First-principles data

DFT-PBEsol run on TiTaNbRh (space group #216), (110) surface, 6.7 Å thick film finished: vacuum work function = 4.49 eV
MS1 run on Au4Ag7Sb (space group C2/m) (remark: doubtful: it includes the strain energy of another functional's geometry) finished: formation energy = -0.04 eV atom⁻¹
DFT-PBEsol run on PbPo (lead polonide) (space group #225) finished: formation energy = -0.23 eV atom⁻¹
DFT-r2SCAN run on Ta2Nb2C3, film with its surfaces parallel to the (11-20) planes, thickness t ≈ 8 Å (ordered-cell indices) finished: vacuum work function = 3.72 eV
DFT-HSE06 run on Ga5AlN3As3 (space group P3m1) finished: density of states within about 0.4 eV of the Fermi energy = 0.051 states/eV per atom
DFT-r2SCAN run on Mg3ZnW4O16 (space group #5) finished: mean atomic volume = 11.0 Å³/atom
DFT-PBEsol run on CaF2-type platinum dialuminide, Sb_Al defect, sublattice concentration 1/16 finished: density of states within about 0.4 eV of the Fermi energy = 0.385 states/eV per atom
DFT-r2SCAN run on Li5PS (space group #123) finished: cell parameter a = 4.065 Å, unit-cell parameter c = 5.987 Å
DFT-r2SCAN run on InGa3N3As (space group #8), Si_N defect (next to 3 Ga and 1 In), sublattice concentration 1/12 finished: energy of substitution = 1.55 eV
DFT-HSE06 run on Mg3MoN4 (space group #12) finished: mean atomic volume = 12.2 Å³/atom
DFT (LDA) run on Cs2SbSnH (space group #2), Ti_Sb defect, sublattice concentration 1/6 (remark: doubtful: the moment doesn't fit the electron count, so bands are partly filled on this k-mesh) finished: total spin moment per cell = 1.111 Bohr magnetons, highest spin magnetic moment among all atomic sites = 1.144 Bohr magnetons
PET-MAD-S 1.6 (machine-learned potential) run on Th2Pd2In (space group #127), neutral Th_In defect, vs. pure elements, 30 atoms/cell finished: formation energy E_f = 1.46 eV
DFT-HSE06 run on rutile-type zirconium oxide (space group #136) finished: calculated energy gap = 5.26 eV [measured: ZrO2 (phase not stated): band gap 5.7 eV (approximate)]
HISS run on ordered Cs2S0.5Se0.5 (space group #166), neutral Se_S defect, periodic cell with 24 atoms finished: calculated width of the largest electronic gap close to EF = 3.011 eV, calculated highest occupied to lowest unoccupied eigenvalue gap = 3.011 eV
MACE-MPA-0 (machine-learned potential) run on Cs3Bi3S3Te2Se (space group Cm) finished: isotropic shear modulus μ (Hill approximation) = 14.46 GPa, Young's modulus (Voigt–Reuss–Hill average) = 37.19 GPa, maximum zone-centre phonon frequency ω_max of the modelled cell = 206.0 cm⁻¹, mixing enthalpy with respect to R3m CsBiSTe and R3m CsBiSSe = 6.374 meV/atom, ν_VRH = 0.286, polycrystalline longitudinal sound velocity = 2.920 km s⁻¹
DFT-HSE06 run on Y3NiGa3Sn2 (space group P-62m), (10-10) surface, 18.7 Å film finished: density of states within about 0.2 eV of the Fermi energy = 0.381 states/eV per atom
DFT-r2SCAN run on Ta4Rh5 (space group #139), (100) surface, 4.2 Å thick film finished: vacuum work function = 4.46 eV
HSEsol run on Ca2LaAl9 (space group #166) finished: density of states within about 0.4 eV of the Fermi energy = 0.363 states/eV per atom
r2SCAN+D3(BJ)-ATM run on SrTa4O11 (space group #182) (remark: doubtful: it includes the strain energy of another functional's geometry) finished: formation energy = -3.24 eV atom⁻¹
HISS run on Mg3Pd2In (space group #123) finished: calculated energy gap = 0.00 eV
DFT-r2SCAN run on In3Ga3As4Sb2 (space group Pmm2), Sn substituting for Sb (next to 4 In), 1 in 4 finished: cell parameter a = 4.223 Å, cell length b = 4.224 Å, unit-cell parameter c = 18.54 Å, average of the 4 shortest interatomic distances from the doping site = 2.777 Å, relative change in volume per atom = -0.220 %
DFT-HSE06 run on SrCu2As2 (space group #129), (100) surface, 4.2 Å thick film finished: density of states within about 0.2 eV of the Fermi energy = 0.318 states/eV per atom
DFT-HSE06 run on Zr5TaCoGa2 (space group Cm), close pair finished: density of states within about 0.4 eV of the Fermi energy = 0.720 states/eV per atom
DFT-r2SCAN run on CdZn3S3Te (space group #8) finished: cell parameter a = 14.99 Å, cell length b = 3.987 Å, unit-cell parameter c = 6.951 Å
PET-OMAD-S (machine-learned potential) run on IrSbS (space group #29), (100) surface, 6.0 Å thick film finished: surface energy σ = 1.16 J/m2
DFT-r2SCAN run on V3Cr2 (space group #139), (001) surface, 14.5 Å thick film finished: density of states within about 0.2 eV of the Fermi energy = 0.996 states/eV per atom
DFT-PBEsol run on BaRh2In5 (space group Immm), (010) surface, 11.7 Å film finished: vacuum work function = 3.66 eV
DFT-HSE06 run on chalcopyrite AgGaS2 (space group I-42d) finished: calculated width of the largest electronic gap close to EF = 2.272 eV, calculated highest occupied to lowest unoccupied eigenvalue gap = 2.272 eV [measured: band gap 2.7 eV]
DFT-HSE06 run on CdZn2SSe2 (space group #119), P_Se defect, sublattice concentration 1/10 (remark: doubtful: it includes the strain energy of another functional's geometry) finished: energy of substitution = 2.30 eV
DFT-r2SCAN run on Ti4Ta4W3 (space group #12), (100) surface, 14.4 Å thick film finished: density of states within about 0.2 eV of the Fermi energy = 1.198 states/eV per atom
MACE-MPA-0 (machine-learned potential) run on CoPt3Ni2Cu2Al8 (space group #107) finished: bulk modulus B = 153 GPa
r2SCAN+rVV10+SOC run on Ta3W2Mo3 (space group #166), Nb_Ta defect, sublattice concentration 1/12 finished: density of states within about 0.4 eV of the Fermi energy = 0.524 states/eV per atom